With optB88-vdW//rev-vdW-DF2, we obtain for CH3OH on Cp-precovered Rh(211) (1.7 Cp/nm²) (1.78 nm² cell) (remark: the same calculation in rev-vdW-DF2 missed its lab check on clean surfaces; the search may have missed a lower arrangement of the layer) an adsorption energy (negative values indicate binding) of -0.76 eV.